DFT results

r2SCAN+rVV10 run on C on S's site in free-standing monolayer MoS2 (2H) under 4% biaxial tension finished: lowest-energy charge state for a mid-gap Fermi level = 0.00 e
rev-vdW-DF2 run on complex of Ni_W and a nearby H adatom in unsupported monolayer 2H-WSe2 finished: lowest-energy charge state for a mid-gap Fermi level = 0.00 e